DFT results

With GGA-PBEsol, we obtain for cubic Nb15 Ti1 (Pm$\bar{3}$m, cubic) (biaxially strained by +2.4% in the (110) plane) a density of states within about 0.4 eV of the Fermi level of 1.386 states/eV per atom, an energy relative to the unstrained cell of 6.762 meV/atom and a mean in-plane stress, positive in tension of 2.588 GPa.

With rev-vdW-DF2, we obtain for MoSn3Se8 (P-3m1) a density of states within about 0.4 eV of the Fermi level of 0.335 states/eV per atom.